Calculated properties

VFe2N3 [P3m1, trigonal] by DFT-PBE => total magnetic moment per atom 0.13 Bohr magnetons per atom
Al5PAs4 [R3m, rhombohedral], Cd-for-Al substitution (site 1 of 5), substituted fraction x = 1/15 by DFT (r2SCAN) => unit-cell parameter a 3.991 angstrom, lattice constant c 49.27 angstrom, average of the 4 shortest interatomic distances from the doping site 2.605 angstrom, per-atom volume change ΔV/V_0 1.280 %